{"compound": "TlBaPaS4", "space_group": "I4mm", "method": "r2SCAN+rVV10 shifted to the HSE06 gap", "calculated blueshift of the absorption onset from the bandgap [eV]": 0.67, "direct-transition absorption onset at α = 10 × 10⁴ cm⁻¹ [eV]": 3.01, "coefficient of direct absorption for 589 nm light [per μm]": 0.00, "ideal solar cell efficiency for a 0.5 μm thick absorber with direct absorption only [%]": 6.2}
{"compound": "Cs₃Au₃Tl", "space_group": "C2/m", "method": "r2SCAN meta-GGA", "occupation n_6p per Tl atom": 1.8, "occupied Tl 6p band center relative to the Fermi level [eV]": -2.57}
{"compound": "Mg₂GeS₄", "space_group": "Pnma", "method": "r2SCAN shifted to the HSE06 gap", "direct-transition absorption onset at α = 1 × 10⁴ cm⁻¹ [eV]": 3.96, "calculated blueshift of the absorption onset from the bandgap [eV]": 0.46, "direct-transition absorption onset at α = 10 × 10⁴ cm⁻¹ [eV]": 4.33, "coefficient of direct absorption for 589 nm light [per μm]": 0.00, "ideal solar cell efficiency for a 0.5 μm thick absorber with direct absorption only [%]": 0.1}
{"compound": "HoBiBr₆", "space_group": "C2", "method": "HSE06 hybrid DFT", "remark": "4f levels left out", "calculated minimum direct band gap [eV]": 4.43}
{"compound": "La2MgAl3", "space_group": "R-3m", "method": "r2SCAN meta-GGA", "remark": "metallic, and in good metals electrons carry most of the heat", "B/G": 1.42, "longitudinal sound velocity vL [km s⁻¹]": 5.12, "transverse speed of sound [km s⁻¹]": 3.09, "average sound speed v_avg [km s⁻¹]": 3.41, "Debye temperature [K]": 355, "κL,min [W/m-K]": 0.77}
{"compound": "CuInSiTe₄", "space_group": "I-4", "method": "r2SCAN+rVV10", "K [GPa]": 34.3}
{"compound": "HfZrRu2", "space_group": "Fm-3m", "method": "r2SCAN meta-GGA", "imaginary dielectric function ε2 (interband only) at 3 eV": 18, "imaginary dielectric function ε2 (interband only) at 5 eV": 15}
{"compound": "NaGaF₄", "space_group": "Pbcn", "method": "r2SCAN meta-GGA", "Bader partial charge averaged over Na sites [e]": 0.91, "Bader partial charge averaged over Ga sites [e]": 2.21, "Bader partial charge averaged over F sites [e]": -0.78}
{"compound": "C₄H₈N₁₀O₄", "space_group": "P2₁/c", "method": "r2SCAN+rVV10", "bulk modulus K [GPa]": 24}
{"compound": "Cs2PbTeSe", "space_group": "P21/m", "method": "r2SCAN+rVV10", "average Bader volume of Cs [Å3]": 41.0, "average Bader volume of Pb [Å3]": 31.6, "average Bader volume of Te [Å3]": 55.4, "average Bader volume of Se [Å3]": 45.1}
{"compound": "Ni₆SbTe₂", "space_group": "I4mm", "method": "r2SCAN meta-GGA", "single-crystal elastic constant C11 [GPa]": 181, "single-crystal elastic constant C12 [GPa]": 68.8, "single-crystal elastic constant C13 [GPa]": 99.8, "single-crystal elastic constant C33 [GPa]": 182, "single-crystal elastic constant C44 [GPa]": 59.3, "single-crystal elastic constant C66 [GPa]": 32.4}
{"compound": "MgPd3Au2", "space_group": "Cmmm", "method": "r2SCAN meta-GGA", "DOS at the Fermi level (SOC included) [per eV per atom]": 0.32}